* rutile GeO2 in P4_2/mnm, tetragonal, H at an interstitial site, ground-state configuration in each charge state: DFT-r2SCAN (remark: not checked against measurements) relaxation volume (charge +1, Fermi level at the valence band top) 3.1 Å³, relaxation volume (charge +1, Fermi level at the conduction band bottom) 11.3 Å³, slope of the formation energy with tensile biaxial strain in the (001) plane (charge +1, Fermi level at the valence band top) -71 meV/%, slope of the formation energy with tensile strain under uniaxial stress along [100] (charge +1, Fermi level at the valence band top, minimum over orientations) -60 meV/%, slope of the formation energy with tensile strain under uniaxial stress along [100] (charge +1, Fermi level at the valence band top, maximum over orientations) 23 meV/%
* monoclinic HfO2, complex formed by Al incorporated on the Hf sublattice and F incorporated on the O sublattice, ground-state configuration in each charge state: DD-r2SCAN (remark: not checked against measurements) relaxation volume (charge 0) -2.7 Å³, slope of the formation energy with tensile biaxial strain in the (001) plane (charge 0) 143 meV/%, slope of the formation energy with tensile strain under uniaxial stress along [100] (charge 0) 15 meV/%